crystal, method, remark, "standard deviation over sites of the Fermi level, counted upwards from the conduction band minimum, at which the ion takes two electrons and parts into a neutral O vacancy and a distant ion (charge +1) [eV]"
amorphous InGaZnO₄ (quenching rate = 3 K/ps) with one O atom replaced by Cl, DD-PBE0, "a learned potential made the glass; not checked against measurements; some of the neutral vacancies are shallow in r2SCAN, and may ionise in a larger cell", 0.22